DFT results

crystal & system & theory & remark & result \\
\hline
scission by HF(aq) with HCl(aq) of the Si–N bond in the Si(NH$_2$)F$_2$-N(SiH$_3$)$_2$ cluster model of SiN_x & extra explicit H2O: 3, etchant: 1 mol/L, preassociated, mechanism: associative & ωB97M-V/SMD//B3LYP-D4 & this method missed its lab check; the change with temperature is unreliable; a structure keeps a stray imaginary mode; probably overstates the barrier, as another protonated group would leave first; ωB97M-V's Si-N barriers are far below those from measured etch rates & ΔG‡ at 80 °C (maximum rise in G from the reactants or any prior minimum) 34.2 kJ/mol; log10 of the pseudo-first-order Eyring rate constant per bond in s⁻¹ at 80 °C and 1 mol/L preassociated etchant 7.8 \\
(110) CuBr surface & vacancy left by removing a top Cu atom (originally bonded to 3 Br) and 1 Br, surface area of 1.78 nm² per cell & rev-vdW-DF2//r²SCAN+rVV10 & not checked against measurements; the whole slab distorted, so it may not be the real surface & change in energy once the other metal atoms can change sites -0.09 eV \\